An N atom (bonded to 3 Ga at 1.81 to 1.88 Å; 3.0 Å from the defect's centre; 1.0 Å into the GaN from the interface at the N face (000-1) of GaN) at an N vacancy (charge +1; 3.3 Å into the GaN from the interface at the N face (000-1) of GaN) in a stack of GaN capped with Si<sub>3</sub>N<sub>4</sub> on its polar surfaces was studied in HSE06 ΔSCF (remark: atoms' shifts narrowly missed their lab check; one small model of the interface), where its N 1s binding energy shift referenced to the average in the interior of defect-free GaN equals -0.16 eV.